Simulation summary

Zn2Sb3I (C2/c)
functional: r²SCAN+rVV10
net magnetic moment μ: 0.00 μB per atom

perovskite HfS3Sr (Pnma, orthorhombic)
functional: r²SCAN
net magnetic moment μ: 0.00 μB per atom